Calculated properties

formula & symmetry & theory & result \\
\hline
La6RuRh2Pt & R3 & DFT-r2SCAN & density of states at the Fermi level 0.49 per eV per atom \\
CaMgAsCl & R-3m, #166 & r2SCAN with spin–orbit coupling & r2SCAN band gap with spin-orbit coupling 2.26 eV \\